Simulation summary

Ac7CoN2 (space group P-3m1) / DFT (r2SCAN) / enthalpy of formation -0.5 eV per atom
Li3TcO5 (space group P-1) / DFT (r2SCAN) / net spin moment 0.0 μB per atom
BiCrTeO6 (space group P-31c) / r²SCAN+U / calculated minimum direct band gap 2.57 eV
antifluorite Li2S (space group Fm-3m) / hybrid DFT (HSE06) / enthalpy of formation -1.5 eV per atom [experimental value: formation enthalpy -441.4 kJ/mol (298.15 K)]
tetragonal Sr2MgWO6 / DD-r²SCANH with spin-orbit coupling / difference between the lowest direct and fundamental band gaps (E_dir − E_g) in DD-r2SCANH 0.02 eV
Ca4LaSbTe4 (space group Cmcm, no. 63) / hybrid DFT (HSE06) / calculated energy gap 0.9 eV
Li5CCl (space group P4/mmm, no. 123) / r²SCAN+rVV10 / density ρ 1.52 g/cm^3 / energy of cohesion 2.76 eV per atom
Sr3La2Al2O8(O2) (space group I4/mmm) / DFT (r2SCAN) / average volume per atom 13 Å^3/atom
LiHgMoO4 (lithium mercury molybdenum oxide) (space group P-1, no. 2) / DFT (r2SCAN) / net spin moment 0.0 μB per atom
spinel CdFe2O4 (space group Fd-3m) / PBEsol+DMFT at 600 K / magnetic-ion share of the DOS at whichever edge of that gap has the smaller share 0.0 %
Cu3ScS3 (copper scandium sulfide) (space group P-31m, no. 162) / DFT (r2SCAN) / average volume per atom 16 Å^3/atom
Mn4Al5Cr3O16 (manganese aluminum chromium oxide) (space group Pm, no. 6) / r²SCAN+U / largest local moment 4.14 μ_B / magnetisation μ_0M 0.28 T / energy of the lowest non-ferromagnetic order relative to the ferromagnetic state -37 meV per magnetic atom
KVB2O6 (space group Cc, no. 9) / DFT (r2SCAN) / net spin moment 0.0 μB per atom
BaReO3 (barium rhenium oxide) (space group P63/mmc, no. 194) / DFT (r2SCAN) / average volume per atom 14 Å^3/atom
SnO2 (tin oxide) (space group I4/m, no. 87) / r²SCAN+rVV10 / net spin moment 0.0 μB per atom
Sc3B2N4 (space group Immm, no. 71) / DFT (r2SCAN) / modulus of elasticity in shear 100 GPa / E 256 GPa
Tl4VCl6 (thallium vanadium chloride) (space group Im-3m, no. 229) / PBEsol+DMFT at 600 K, paramagnetic / maximum instantaneous local moment along a single axis (DMFT) 3.04 μ_B / largest dynamically screened local magnetic moment along a single axis in the paramagnetic phase (DMFT) 3.0 μ_B
Tl2Cu2ZrTe4 (thallium copper zirconium telluride) (space group P42/nnm, no. 134), non-spin-polarized / DFT (r2SCAN) / density ρ 6.97 g/cm^3 / energy of cohesion 3.47 eV per atom
half-Heusler ErAuSn / r²SCAN+rVV10 (remark: 4f moments left out) / net spin moment 0.0 μB per atom
Ca2BN2(N3) (space group I-4m2, no. 119) / DFT (r2SCAN) / average volume per atom 14 Å^3/atom
Sr2Bi3 intermetallic (space group I4/mmm, no. 139) / DFT (r2SCAN) / enthalpy of formation -0.7 eV per atom
WOCl2 (space group C2/c, no. 15) / r²SCAN+U / calculated energy gap 1.4 eV
NaCuSnS3 (sodium copper tin sulfide) (space group Cmcm, no. 63) / hybrid DFT (HSE06) / calculated energy gap 0.5 eV
RbMnCrS2 (rubidium manganese chromium sulfide) (space group I-4m2, no. 119) / DFT (r2SCAN) / density ρ 3.83 g/cm^3 / decomposition energy ΔE_d (compound minus competing phases) 16 meV per atom / energy of cohesion 3.77 eV per atom